formula  space group  system  theory  remark  result  expt.
CHfMoN  P3m1, #156  biaxial ε∥ = -2.4%, (0001) plane  SCAN  -  density of states within about 0.2 eV of the Fermi level 0.799 states/eV per atom; mean Fermi velocity 2.949 10⁵ m/s  -
CdHgSe3Zn  Imm2, #44  -  SevenNet-l3i5 (machine-learned potential)  -  volume 28.0 Å³/atom  -
BaPbHf2O6  P4/mmm  -4.5% biaxial strain in the (001) plane, other dimensions held  DFT-PBEsol  -  mean in-plane stress, positive in tension -26.47 GPa  -
3R-MoS2  R3m, #160  (0001)-plane biaxial strain: +1%, cell clamped out of plane  PBE+D3(BJ)  doubtful  mean electron effective mass 0.67 m_e  MoS2 (P63/mmc): electron mass = 0.85 m_e (approximate, electron-doped surface layer, density of order 1e13 cm-2, ARPES)
Pt2Al3  P-3m1  -1.6% biaxial strain in the (0001) plane  DFT-PBEsol  without LO-TO splitting  highest zone-center phonon frequency 355 cm-1  -
ordered InSe0.5S0.5  R3m, #160  -  PBE+D3  -  hole mass (harmonic mean over directions) 0.200 m_e; shear modulus (Hill average) 15.48 GPa; Young's modulus (Hill average) 39.28 GPa; elastic constant C11 68.44 GPa; elastic constant C12 22.16 GPa  -
SeTeW  P63mc, #186  biaxial ε∥ = -1.5%, (0001) plane  DFT-HSE06  -  calculated smallest direct gap 1.856 eV  -
BiMnNa  P4/nmm, #129  biaxial ε∥ = -0.75%, (110) plane  DFT-r2SCAN  -  hole mass (harmonic mean over directions) 0.263 m_e; largest spin moment on one atom 4.185 μB; energy relative to the unstrained cell 0.504 meV/atom; mean in-plane stress, positive in tension -0.423 GPa  unstrained BiMnNa (PbFCl type, P4/nmm): ordered moment = 4.58 μB (for Mn, extrapolated to 0 K)
Li5AgTe3  P-62m  -  DFT-PBE  doubtful: the gap is so narrow that the bands may be inverted  hole mass (harmonic mean over directions) 0.554 m_e  -
S6Sn2Ti  P-3m1, #164  biaxial ε∥ = -1.2%, (0001) plane  PBE+D3(BJ)  -  lattice constant a 3.535 Å; lattice constant c 17.30 Å; density 4.235 g/cm³; mean distance to the nearest neighbour 2.515 Å; shortest distance from Ti to its first shell of neighbours 2.450 Å; longest distance from Ti to its first shell of neighbours 2.450 Å  -
SiO2  C2221  -2% biaxial strain in the (001) plane  HSE06@PBE  -  calculated band gap 7.58 eV  unstrained SiO2 (phase not stated): band gap = 9.0 eV (300 K)
C2Ge2PbSi3  Cm, #8  biaxial ε∥ = +1%, (001) plane  GFN1-xTB (tight binding)  -  density of states within about 0.2 eV of the Fermi level 0.195 states/eV per atom  -
wurtzite MgTe  -  -  DFT-PBE  -  calculated band gap 2.40 eV  band gap = 3.49 eV (β, wurtzite, direct)
ordered Al2.5In0.5N2As  Cm, #8  uniaxial [001] strain of +2.4%, laterally clamped  PET-MAD-S 1.6 (machine-learned potential)  -  energy relative to the unstrained cell 5.541 meV/atom; uniaxial stress, positive in tension 4.971 GPa  -
HgPbTe2  P4/mmm, #123  -  DFT-PBEsol  -  elastic constant C13 21.77 GPa; elastic constant C33 104.2 GPa; elastic constant C44 9.11 GPa; Poisson's ratio (Hill average) 0.332; longitudinal speed of sound in a polycrystal 2.821 km/s; transverse speed of sound in a polycrystal 1.416 km/s  -
ordered Hf0.5Ti0.5S2  P2/m, #10  -  PBE+D3(BJ)  -  lattice constant a 5.636 Å; lattice constant b 3.492 Å; lattice constant c 6.038 Å; density 4.955 g/cm³; mean distance to the nearest neighbour 2.449 Å; β of the conventional cell 90.04 °  -
HfN3TaZr  P-3m1, #164  -  DFT-PBE  doubtful: it includes the strain energy of another functional's geometry  formation energy -1.57 eV/atom  -
CGe3Si4  P-43m, #215  -  DFT-PBE  -  formation energy 0.23 eV/atom  -
AlBrCsF2  Imm2, #44  -  PET-MAD-S 1.6 (machine-learned potential)  -  volume 28.2 Å³/atom  -
ordered InGa0.5Al0.5O3  P-6m2, #187  -  DFT-HSE06  -  calculated smallest direct gap 3.880 eV  -
MAX-phase CGeV2  -  -  DFT-r2SCAN  -  density of states within about 0.2 eV of the Fermi level 0.599 states/eV per atom  -
C2MnO6  P21/c, #14  ferromagnetic (001) sheets with alternating magnetization  PBE+D3(BJ)  -  net magnetic moment 0.00 μB/atom  -
PbSi2Sn2  R3m, #160  -  DFT-PBEsol  -  formation energy 0.25 eV/atom  -
ZrTiSi4  F222  -  DFT-PBE  -  density of states within about 0.2 eV of the Fermi level 0.349 states/eV per atom  -
HfO8Si2Sn  Pmmm, #47  -  DFT-PBE  -  mean electron effective mass 0.32 m_e  -
ordered Hf0.75Zr0.25S1.75Se0.25  Cm, #8  -  PBE+D3(BJ)  -  shortest distance from Zr to its first shell of neighbours 2.542 Å; longest distance from Zr to its first shell of neighbours 2.680 Å  -
B2CaMn2O7  R32, #155  -  PBE+U  -  formation energy -2.52 eV/atom  -
ClHgNZn  P3m1, #156  lattice parameters set to CdZnNCl values  PET-OMat-S+D3(BJ) (machine-learned potential)  -  lowest optical phonon at the zone centre (negative if imaginary) 24.48 cm⁻¹  -
AgSn4  P-6m2, #187  -  DFT-PBE  doubtful: it includes the strain energy of another functional's geometry  formation energy 0.08 eV/atom  -
LaS3Y  P3m1, #156  +1.2% [0001] uniaxial strain  PET-OMAD-S (machine-learned potential)  -  volume 24.4 Å³/atom  -
HfN3NbZr  P3m1, #156  -  DFT-PBEsol  -  density of states within about 0.2 eV of the Fermi level 0.359 states/eV per atom  -
AuCs2GaI6  P4/mmm, #123  -  PET-OMat-S (machine-learned potential)  -  formation energy -0.90 eV/atom  -